Calculated properties

When the reaction TiBr4 → TiBr4* (between the inhibitors) at a full inhibitor layer of (dimethylamino)trimethylsilane (bound by SiMe3(NMe2) → SiC5H14N* + ½ H2; 1.9 per nm²) on bare Ru(0001) (1.57 nm² cell, gas at 10 Pa) is calculated with transition-state theory on r2SCAN+rVV10 (remark: not checked against measurements; from a constrained structure, not a true saddle; other bonds change too; the adsorbed precursor is ionized, so this holds only at about one per cell; the inhibitors move aside, over an unknown barrier; the product can fall back, so it assumes a further step that takes 1 s; the top may be a constrained point on the way into the layer; with estimated vibrations), the log10 of the site-normalised net rate (s⁻¹) at 250 °C, parallel reactions not considered is 4.1, the log10 of the site-normalised net rate (s⁻¹) at 400 °C, parallel reactions not considered is 4.0 and the log10 of the site-normalised net rate (s⁻¹) at 550 °C, parallel reactions not considered is 2.6. We ran transition-state theory on rev-vdW-DF2//r2SCAN+rVV10 on the reaction MoCl5 → MoCl4* + Cl* at a full inhibitor layer of iodoethane (bound by EtI → C2H5* + I*; 1.7 per nm²) on bare TiN(100) (1.78 nm² cell, gas at 10 Pa) (remark: not checked against measurements; its electronic state is in doubt; the inhibitors move aside, over an unknown barrier; the product can fall back, so it assumes a further step that takes 1 s; with estimated vibrations) and found that its log10 of the site-normalised net rate (s⁻¹) at 250 °C, parallel reactions not considered is -1.5, its log10 of the site-normalised net rate (s⁻¹) at 400 °C, parallel reactions not considered is -1.0 and its log10 of the site-normalised net rate (s⁻¹) at 550 °C, parallel reactions not considered is -0.7. When the reaction Co(CO)3(NO) → Co(CO)2(NO)* + CO at a full inhibitor layer of (dimethylamino)trimethylsilane (bound by SiMe3(NMe2) + H* → SiC3H9* + C2H7N; 0.7 per nm²) on methylated amorphous SiO2 with 2.8 × 10¹⁴ Si-CH3/cm² and 1.4 × 10¹⁴ OH/cm² (SiOCH model) (1.45 nm² periodic slab, gas held at 10 Pa) is calculated with transition-state theory on rev-vdW-DF2//r2SCAN+rVV10 (remark: not checked against measurements; from a constrained structure, not a true saddle; one patch of a glass that a learned potential made; the slab may have a lower form; with estimated vibrations), the log10 of the site-normalised net rate (s⁻¹) at 150 °C, parallel reactions not considered is -12.8, the log10 of the site-normalised net rate (s⁻¹) at 250 °C, parallel reactions not considered is -10.2 and the log10 of the site-normalised net rate (s⁻¹) at 350 °C, parallel reactions not considered is -8.5. We ran transition-state theory on optB88-vdW//r2SCAN+rVV10 on the reaction [CH3S]* + Ru(tmm)(CO)3 → [CH3S]Ru(tmm)(CO)2* + CO (Ru(tmm)(CO)3 = tricarbonyl(trimethylenemethane)ruthenium) at a full inhibitor layer of methanethiol (bound by MeSH → CH3S* + ½ H2; 6.1 per nm²), less one molecule per cell, on pristine Cu(111) (1.48 nm² periodic slab, gas held at 10 Pa) (remark: not checked against measurements; an unconfirmed saddle; the separated products may be too high; with estimated vibrations) and found that its log10 of the site-normalised net rate (s⁻¹) at 150 °C, parallel reactions not considered is -12.2, its log10 of the site-normalised net rate (s⁻¹) at 250 °C, parallel reactions not considered is -10.1 and its log10 of the site-normalised net rate (s⁻¹) at 350 °C, parallel reactions not considered is -8.6. When the reaction O-H* + Hf(MeCp)2Me(OMe) → O-Hf(MeCp)2Me* + MeOH (Hf(MeCp)2Me(OMe) = methoxo(methyl)bis(methylcyclopentadienyl)hafnium) on amorphous InGaZnO4 with 6.9 OH per nm² (1.16 nm² cell, gas at 10 Pa) is calculated with transition-state theory on rev-vdW-DF2//r2SCAN+rVV10 (remark: this method missed its lab check on sticking probabilities; one patch of a glass that a learned potential made; the slab has a lower form; with estimated vibrations), the log10 of the site-normalised net rate (s⁻¹) at 150 °C, parallel reactions not considered is 4.1, the log10 of the site-normalised net rate (s⁻¹) at 250 °C, parallel reactions not considered is 3.4, the log10 of the site-normalised net rate (s⁻¹) at 350 °C, parallel reactions not considered is 2.2 and the log10 of the site-normalised net rate (s⁻¹) at 450 °C, parallel reactions not considered is 1.3. When the reaction Hf(NMe2)4 → HfC8H24N4(H)* (in which the surface's O-H bond parts, with what it took from the surface in brackets; Hf(NMe2)4 = tetrakis(dimethylamido)hafnium) at a full inhibitor layer of isopropanol (bound by iPrOH + OH* → C3H7O* + H2O; 5.0 per nm²) on amorphous HfO2 surface with an OH density of 6.7 nm⁻² (1.19 nm² periodic slab, gas held at 10 Pa) is calculated with transition-state theory on r2SCAN+rVV10 (remark: not checked against measurements; a product has no bond to the surface, and might desorb; one patch of a glass that a learned potential made; the product can fall back, so it assumes a further step that takes 1 s; with estimated vibrations), the log10 of the site-normalised net rate (s⁻¹) at 150 °C, parallel reactions not considered is -29.8, the log10 of the site-normalised net rate (s⁻¹) at 250 °C, parallel reactions not considered is -28.1 and the log10 of the site-normalised net rate (s⁻¹) at 350 °C, parallel reactions not considered is -26.9. When the reaction Mo(cht)(CO)3 → C10H7MoO3* + H* (by C-H scission; Mo(cht)(CO)3 = tricarbonyl(cycloheptatriene)molybdenum) at a full inhibitor layer of butanal (bound by butanal → C4H7O* + ½ H2; 4.0 per nm²), less one molecule per cell, on bare W(110) (1.48 nm² cell, gas at 10 Pa) is calculated with transition-state theory on r2SCAN+rVV10 (remark: not checked against measurements; assumes that the H is carried off; no path to this product was searched; the inhibitors move aside, over an unknown barrier; with estimated vibrations), the log10 of the site-normalised net rate (s⁻¹) at 150 °C, parallel reactions not considered is -24.1, the log10 of the site-normalised net rate (s⁻¹) at 250 °C, parallel reactions not considered is -17.0 and the log10 of the site-normalised net rate (s⁻¹) at 350 °C, parallel reactions not considered is -12.2. When the reaction EtOH → OEt* + H* (by O-H scission; EtOH = ethanol) on (0001) surface of wurtzite CoO bearing 5.7 bridging OH groups per square nanometre, representing cobalt native oxide (1.40 nm² periodic slab, gas held at 10 Pa) is calculated with transition-state theory on rev-vdW-DF2//r2SCAN+rVV10 (remark: this method missed its lab check on sticking probabilities; includes a rearrangement of the surface; no saddle was found; the product can fall back, so it assumes a further step that takes 1 s; this method nearly closes the oxide's gap), the log10 of the site-normalised net rate (s⁻¹) at 150 °C, parallel reactions not considered is 1.4, the log10 of the site-normalised net rate (s⁻¹) at 250 °C, parallel reactions not considered is -1.4, the log10 of the site-normalised net rate (s⁻¹) at 350 °C, parallel reactions not considered is -3.3 and the log10 of the site-normalised net rate (s⁻¹) at 450 °C, parallel reactions not considered is -4.7. When the reaction Ru(PhEt)(Et-chd) → C16H21Ru* + H* (by C-H scission; Ru(PhEt)(Et-chd) = (1-ethyl-1,4-cyclohexadiene)(ethylbenzene)ruthenium) on model native oxide of Mo: a-MoO3, 4.1 OH nm⁻² (1.46 nm² periodic slab, gas held at 10 Pa) is calculated with transition-state theory on HSE06-D3(BJ)//r2SCAN+rVV10 (remark: r2SCAN+rVV10 missed its lab check on sticking probabilities; a by-product's leaving isn't counted; a lower path may exist; an upper limit; from a constrained structure, not a true saddle; its electronic state is in doubt; one patch of a glass that a learned potential made; other bonds change too; the product can fall back, so it assumes a further step that takes 1 s; with estimated vibrations), the log10 of the site-normalised net rate (s⁻¹) at 150 °C, parallel reactions not considered is -6.0, the log10 of the site-normalised net rate (s⁻¹) at 250 °C, parallel reactions not considered is -2.4, the log10 of the site-normalised net rate (s⁻¹) at 350 °C, parallel reactions not considered is 0.1 and the log10 of the site-normalised net rate (s⁻¹) at 450 °C, parallel reactions not considered is 0.8. When the reaction Mo(PhEt)2 → Mo(PhEt)* + PhEt (Mo(PhEt)2 = bis(ethylbenzene)molybdenum) on Cl-terminated Si(100)-(2×1), one Cl per surface dimer atom (1.18 nm² periodic slab, gas held at 10 Pa) is calculated with transition-state theory on r2SCAN+rVV10 (remark: this method missed its lab check on sticking probabilities; a lower path may exist; a structure isn't fully relaxed; an electron probably moves on adsorption; from a constrained structure, not a true saddle; its electronic state is in doubt; with estimated vibrations), the log10 of the site-normalised net rate (s⁻¹) at 150 °C, parallel reactions not considered is -18.1, the log10 of the site-normalised net rate (s⁻¹) at 250 °C, parallel reactions not considered is -15.3, the log10 of the site-normalised net rate (s⁻¹) at 350 °C, parallel reactions not considered is -13.3 and the log10 of the site-normalised net rate (s⁻¹) at 450 °C, parallel reactions not considered is -11.9. When the reaction [C5H4N]* + HfCl4 → Cl* + [C5H4N]HfCl3* at a full inhibitor layer of pyridine (bound by pyridine → C5H4N* + ½ H2; 5.2 per nm²) on uncovered cubic TaN(100) in a distorted form (1.54 nm² periodic slab, gas held at 10 Pa) is calculated with transition-state theory on optB88-vdW//r2SCAN+rVV10 (remark: not checked against measurements; from a constrained structure, not a true saddle; its electronic state is in doubt; the final products' energy is unknown; the ideal slab's distortion is peculiar to this cell; the reference layer relaxed to a lower form; with estimated vibrations), the log10 of the site-normalised net rate (s⁻¹) at 150 °C, parallel reactions not considered is -46.4, the log10 of the site-normalised net rate (s⁻¹) at 250 °C, parallel reactions not considered is -37.7 and the log10 of the site-normalised net rate (s⁻¹) at 350 °C, parallel reactions not considered is -31.8. When the reaction Si-H* + MoF6 → Si-F* + MoHF5 on β-Si3N4(0001) with 6.0 Si-H/nm² and 6.0 NH/nm² (1.50 nm² periodic slab, gas held at 10 Pa) is calculated with transition-state theory on r2SCAN+rVV10 (remark: this method missed its lab check on sticking probabilities; includes a rearrangement of the surface; the adsorbed molecule has a nearly broken bond), the log10 of the site-normalised net rate (s⁻¹) at 150 °C, parallel reactions not considered is -13.6, the log10 of the site-normalised net rate (s⁻¹) at 250 °C, parallel reactions not considered is -8.9, the log10 of the site-normalised net rate (s⁻¹) at 350 °C, parallel reactions not considered is -5.6 and the log10 of the site-normalised net rate (s⁻¹) at 450 °C, parallel reactions not considered is -3.3. We ran transition-state theory on r2SCAN+rVV10 on the reaction O-H* + Ru(EtCp)(dmpd) → O-Ru(dmpd)* + EtCpH (Ru(EtCp)(dmpd) = (2,4-dimethylpentadienyl)(ethylcyclopentadienyl)ruthenium) on native copper oxide modeled as Cu2O(100) with 5.6 bridging OH nm⁻² (1.43 nm² periodic slab, gas held at 10 Pa) (remark: this method missed its lab check on sticking probabilities; a higher saddle may lie on the way; an upper limit; crowded by its periodic images) and found that its log10 of the site-normalised net rate (s⁻¹) at 150 °C, parallel reactions not considered is -8.7, its log10 of the site-normalised net rate (s⁻¹) at 250 °C, parallel reactions not considered is -7.3, its log10 of the site-normalised net rate (s⁻¹) at 350 °C, parallel reactions not considered is -6.4 and its log10 of the site-normalised net rate (s⁻¹) at 450 °C, parallel reactions not considered is -5.7. When the reaction Hf(NMe2)4 → C8H23HfN4* + H* (by C-H scission; Hf(NMe2)4 = tetrakis(dimethylamido)hafnium) at a full inhibitor layer of aniline (bound by aniline → C6H6N* + H*; 4.5 per nm²), less one molecule per cell, on clean (001) surface of C54-type TiSi2 (1.57 nm² periodic slab, gas held at 10 Pa) is calculated with transition-state theory on r2SCAN+rVV10 (remark: not checked against measurements; assumes that the H is carried off; other bonds change too; the inhibitors move aside, over an unknown barrier; the slab has a lower form; with estimated vibrations), the log10 of the site-normalised net rate (s⁻¹) at 150 °C, parallel reactions not considered is -20.3, the log10 of the site-normalised net rate (s⁻¹) at 250 °C, parallel reactions not considered is -17.8 and the log10 of the site-normalised net rate (s⁻¹) at 350 °C, parallel reactions not considered is -16.1. When the reaction Mo(NtBu)2(NMe2)2 → C12H29MoN4* + H* (by C-H scission; Mo(NtBu)2(NMe2)2 = bis(tert-butylimido)bis(dimethylamido)molybdenum) on pristine Co(0001) (1.47 nm² periodic slab, gas held at 10 Pa) is calculated with transition-state theory on rev-vdW-DF2//r2SCAN+rVV10 (remark: this method missed its lab check on sticking probabilities; assumes that the H is carried off; with estimated vibrations), the log10 of the site-normalised net rate (s⁻¹) at 150 °C, parallel reactions not considered is 4.2, the log10 of the site-normalised net rate (s⁻¹) at 250 °C, parallel reactions not considered is 4.1, the log10 of the site-normalised net rate (s⁻¹) at 350 °C, parallel reactions not considered is 4.1 and the log10 of the site-normalised net rate (s⁻¹) at 450 °C, parallel reactions not considered is 4.0. When the reaction PH2(tBu) → PH(tBu)* + H* (PH2(tBu) = (tert-butyl)phosphine) on hydrogen-passivated Si0.5Ge0.5(100)-(2×1) surface with a single H on every dimer atom (1.22 nm² periodic slab, gas held at 10 Pa) is calculated with transition-state theory on rev-vdW-DF2//r2SCAN+rVV10 (remark: this method missed its lab check on sticking probabilities; one random arrangement of the alloy; the product can fall back, so it assumes a further step that takes 1 s), the log10 of the site-normalised net rate (s⁻¹) at 150 °C, parallel reactions not considered is -9.1, the log10 of the site-normalised net rate (s⁻¹) at 250 °C, parallel reactions not considered is -9.9, the log10 of the site-normalised net rate (s⁻¹) at 350 °C, parallel reactions not considered is -10.5 and the log10 of the site-normalised net rate (s⁻¹) at 450 °C, parallel reactions not considered is -10.8. When the reaction MoOF4 → MoF4* + O* at a full inhibitor layer of acetic acid (bound by AcOH → C2H3O* + O* + ½ H2; 3.9 per nm²) on pristine Mo(110) (1.54 nm² periodic slab, gas held at 10 Pa) is calculated with transition-state theory on r2SCAN+rVV10 (remark: not checked against measurements; no saddle was found; the product can fall back, so it assumes a further step that takes 1 s; the products lie above the transition state; with estimated vibrations), the log10 of the site-normalised net rate (s⁻¹) at 250 °C, parallel reactions not considered is -1.6, the log10 of the site-normalised net rate (s⁻¹) at 400 °C, parallel reactions not considered is -1.3 and the log10 of the site-normalised net rate (s⁻¹) at 550 °C, parallel reactions not considered is -2.6. When the reaction [C4H9S]* + MoCl5 → Cl* + [C4H9S]MoCl4 at a full inhibitor layer of butanethiol (bound by BuSH + OH* → C4H9S* + H2O; 3.8 per nm²), less one molecule per cell, on disordered RuO2 adlayer on Ru(0001) with surface OH coverage of 3.8 per nm² (model of native RuOx on Ru) (1.57 nm² periodic slab, gas held at 10 Pa) is calculated with transition-state theory on rev-vdW-DF2//r2SCAN+rVV10 (remark: not checked against measurements; from a constrained structure, not a true saddle; its electronic state is in doubt; one patch of a glass that a learned potential made; the adsorbed precursor is ionized, so this holds only at about one per cell; the reference layer relaxed to a lower form; with estimated vibrations), the log10 of the site-normalised net rate (s⁻¹) at 250 °C, parallel reactions not considered is 3.0, the log10 of the site-normalised net rate (s⁻¹) at 400 °C, parallel reactions not considered is 2.9 and the log10 of the site-normalised net rate (s⁻¹) at 550 °C, parallel reactions not considered is 2.1. We ran transition-state theory on optB88-vdW//r2SCAN+rVV10 on the reaction acetone → acetone* (bound by its C and its O, with one of the surface's OH pulled off it and onto the C in the product's settled form) on amorphous Al2O3 surface with an OH density of 7.2 nm⁻² (1.11 nm² periodic slab, gas held at 10 Pa) (remark: r2SCAN+rVV10 missed its lab check on sticking probabilities; a lower path may exist; includes a surface proton's move; one patch of a glass that a learned potential made; the product can fall back, so it assumes a further step that takes 1 s; the slab has a lower form) and found that its log10 of the site-normalised net rate (s⁻¹) at 150 °C, parallel reactions not considered is -7.8, its log10 of the site-normalised net rate (s⁻¹) at 250 °C, parallel reactions not considered is -9.2, its log10 of the site-normalised net rate (s⁻¹) at 350 °C, parallel reactions not considered is -10.2 and its log10 of the site-normalised net rate (s⁻¹) at 450 °C, parallel reactions not considered is -10.9. We ran transition-state theory on optB88-vdW//r2SCAN+rVV10 on the reaction N-H* + Hf(MeCp)2Me(OMe) → N-Hf(MeCp)2Me* + MeOH (Hf(MeCp)2Me(OMe) = methoxo(methyl)bis(methylcyclopentadienyl)hafnium) on NH2/OH/NH-terminated amorphous Si2N2O (1.7, 3.4 and 3.4 groups/nm², respectively) (1.18 nm² periodic slab, gas held at 10 Pa) (remark: r2SCAN+rVV10 missed its lab check on sticking probabilities; its edge-sharing tetrahedra may be unusually reactive; one patch of a glass that a learned potential made; the slab has a lower form; with estimated vibrations) and found that its log10 of the site-normalised net rate (s⁻¹) at 150 °C, parallel reactions not considered is -4.6, its log10 of the site-normalised net rate (s⁻¹) at 250 °C, parallel reactions not considered is -4.0, its log10 of the site-normalised net rate (s⁻¹) at 350 °C, parallel reactions not considered is -4.0 and its log10 of the site-normalised net rate (s⁻¹) at 450 °C, parallel reactions not considered is -3.9. When the reaction Hf(NMe2)4 → Hf(NMe2)3* + NMe2* (Hf(NMe2)4 = tetrakis(dimethylamido)hafnium) at a full inhibitor layer of pyridine (bound by pyridine → C5H4N* + ½ H2; 4.2 per nm²), less one molecule per cell, on pristine Pt(111) (1.67 nm² periodic slab, gas held at 10 Pa) is calculated with transition-state theory on r2SCAN+rVV10 (remark: not checked against measurements; from a constrained structure, not a true saddle; the product can fall back, so it assumes a further step that takes 1 s; with estimated vibrations), the log10 of the site-normalised net rate (s⁻¹) at 150 °C, parallel reactions not considered is -27.7, the log10 of the site-normalised net rate (s⁻¹) at 250 °C, parallel reactions not considered is -25.9 and the log10 of the site-normalised net rate (s⁻¹) at 350 °C, parallel reactions not considered is -24.7.